DFT results

At the DFT-LDA level, Re2SeTe3 [P-1] shows a calculated widest gap near the Fermi level of 0.397 eV and a calculated gap between filled and empty levels of 0.397 eV. According to HSEsol, CdGeO4Zn [I212121] has a calculated widest gap near the Fermi level of 3.168 eV and a calculated gap between filled and empty levels of 3.168 eV. At the DFT-LDA level, I at the S position (next to 4 Zn) in CdS2Se3Zn4 [Imm2] (1 in 6) shows a calculated widest gap near the Fermi level of 0.977 eV and a calculated gap between filled and empty levels of 0.000 eV. At the r2SCAN meta-GGA level, Cd8SSe3Te4 [P3m1] shows a calculated widest gap near the Fermi level of 0.618 eV and a calculated gap between filled and empty levels of 0.618 eV.